Computed values

GeNi2SiSr (space group Fmm2) by r2SCAN+rVV10 → DOS near EF (about ±0.4 eV) 0.584 states/eV per atom, SrNi2Si2–SrNi2Ge2 mixing energy (I4/mmm endmembers as reference) -0.723 meV/atom
Cu3Ta (space group P4/mmm), at the lattice parameters of FeCu3 by TM → DOS near EF (about ±0.4 eV) 1.265 states/eV per atom
BiLa2SbY2 (space group Imma) by r2SCAN+SOC → DOS near EF (about ±0.4 eV) 0.897 states/eV per atom, LaYBi–LaYSb mixing energy (P4/nmm endmembers as reference) 1.855 meV/atom
Ca8CoPt (space group Fm-3m) by DFT (r2SCAN) → DOS near EF (about ±0.4 eV) 0.696 states/eV per atom, highest zone-center phonon frequency of the computed cell 234.3 1/cm
Sc6InGa2S3 (space group C2/m) by DFT (r2SCAN) → DOS near EF (about ±0.4 eV) 0.418 states/eV per atom, highest zone-center phonon frequency of the computed cell 358.2 1/cm, Sc2InS–Sc2GaS mixing energy (R-3m endmembers as reference) 21.26 meV/atom
As2P9Sb (space group P1) by r2SCAN+D3(BJ) → DOS near EF (about ±0.4 eV) 0.186 states/eV per atom, highest zone-center phonon frequency of the computed cell 433.7 1/cm
InLaNY2 (space group P4/mmm) by DFT (PBEsol) → DOS near EF (about ±0.4 eV) 0.442 states/eV per atom, Hill shear modulus 57.63 GPa, Hill-averaged Young's modulus 141.2 GPa, highest zone-center phonon frequency of the computed cell 378.8 1/cm, isotropic Poisson ratio (VRH) 0.225, longitudinal sound velocity vl (polycrystalline) 5.041 km/s
CuNb6Ni2Pt3 (space group C2/m) by vdW-DF2 → DOS near EF (about ±0.4 eV) 0.846 states/eV per atom, Nb2PtNi–Nb2PtCu mixing energy (P4/mmm endmembers as reference) -1.206 meV/atom
Ga3Ir3LiMg2Ni3 (space group Imm2) by AM05 → DOS near EF (about ±0.4 eV) 0.341 states/eV per atom
CrMo3W2 (space group Amm2) by hybrid DFT (HSE06) → DOS near EF (about ±0.4 eV) 0.442 states/eV per atom, highest zone-center phonon frequency of the computed cell 319.0 1/cm, WCr2–WMo2 mixing energy (I4/mmm endmembers as reference) 42.26 meV/atom
Ag2CdO4Pb (space group I-42m) by DFT (r2SCAN) → DOS near EF (about ±0.4 eV) 0.424 states/eV per atom
Mo2Te8TiW (space group Pmm2), at 0.5 GPa by rVV10 → DOS near EF (about ±0.4 eV) 0.489 states/eV per atom
NbSi2 (space group P2_1/m) by WC → DOS near EF (about ±0.4 eV) 0.404 states/eV per atom
ReSn4 (space group I4/mmm) by DFT (PBEsol) → DOS near EF (about ±0.4 eV) 0.521 states/eV per atom, Hill shear modulus 39.40 GPa, Hill-averaged Young's modulus 101.6 GPa, highest zone-center phonon frequency of the computed cell 194.7 1/cm, isotropic Poisson ratio (VRH) 0.290, longitudinal sound velocity vl (polycrystalline) 3.859 km/s
HfRh9V2 (space group P-3m1) by vdW-DF → DOS near EF (about ±0.4 eV) 0.750 states/eV per atom
HfIn6Mg2Zr3 (space group I4mm) by DFT (PBEsol) → DOS near EF (about ±0.4 eV) 0.559 states/eV per atom, highest zone-center phonon frequency of the computed cell 227.1 1/cm
CoGe4Ir (space group P4/mmm) by hybrid DFT (HSE06) → DOS near EF (about ±0.4 eV) 0.281 states/eV per atom
Al2Co6Hf3In (space group Immm) by DFT (PBEsol) → DOS near EF (about ±0.4 eV) 0.563 states/eV per atom, spin polarization around the Fermi energy 29.40 %, Hill shear modulus 91.89 GPa, Hill-averaged Young's modulus 236.0 GPa, highest zone-center phonon frequency of the computed cell 308.9 1/cm, maximum spin magnetic moment on a single atom 0.590 μ_B
LaLuAg2Cu2Zn6 (space group Imm2), -1.6% biaxial strain in the (010) plane by HSEsol → DOS near EF (about ±0.4 eV) 0.364 states/eV per atom, E_strained − E_unstrained 4.999 meV/atom, average in-plane stress (σxx + σyy)/2 (tensile > 0) -3.049 GPa
As4B3In3Sb2 (space group P3m1) by DFT (r2SCAN) → DOS near EF (about ±0.4 eV) 0.146 states/eV per atom
Nb2O8Pd3 (space group P-1), at the lattice parameters of Cu3Nb2O8 by vdW-DF-cx → DOS near EF (about ±0.4 eV) 0.302 states/eV per atom
Co2NiP6Si3 (space group C2) by OFR2 → DOS near EF (about ±0.4 eV) 0.480 states/eV per atom
CoZr2 (space group I4/mcm) by DFT (r2SCAN) → DOS near EF (about ±0.4 eV) 1.031 states/eV per atom, highest zone-center phonon frequency of the computed cell 207.2 1/cm
MgO4ScW (space group Imma) by DFT (r2SCAN) → DOS near EF (about ±0.4 eV) 0.302 states/eV per atom, highest zone-center phonon frequency of the computed cell 685.6 1/cm